DFT results

Formula  Space group  Functional  Remark  Formation energy [eV/atom]
cubic ScIrCoGa  F4̄3m  WC  -  -0.6
rhombohedral In₅N₂As₂Sb  R3m  PBEsol  -  0.2
orthorhombic ordered Mg₀.₂₅Zn₀.₇₅O  Pmmm  r²SCAN  -  -1.9
orthorhombic Zn₂Cd₃S₂Te₃  Imm2  HSE06  -  -0.7
tetragonal Ti₂ZnGe  P4/mmm  PET-MAD-S 1.6 (machine-learned potential)  -  -0.5
rhombohedral RaPdCl₆  R3̄m  PET-MAD-S 1.6 (machine-learned potential)  -  -1.5
trigonal BaSrAl₃GaO₈  P3  PBEsol  -  -2.9
monoclinic Ta₁₀NiPt  C2/m  r²SCAN  -  -0.1
cubic SnF₃  Fm3̄m  PBEsol  -  -2.4
rhombohedral Ti₂VMo₂  R3̄m  r²SCAN  -  -0.1
Sr2CdO3  Immm  SCAN+rVV10  -  -2.5
rhombohedral Ga₃AlN₂Sb₂  R3m  r2SCAN+SOC  -  -0.1
trigonal HfSnPtS₆  P3m1  r2SCAN-L  doubtful: it includes the strain energy of another functional's geometry  -0.9
orthorhombic ordered Mg₃In₀.₅Al₀.₅  Amm2  LDA  -  0.0
hexagonal Mo₄GeC₂Sb  P6̄m2  PET-OMAD-S (machine-learned potential)  -  -0.1
tetragonal Fe₂Co₃  I4/mmm  LDA  -  0.0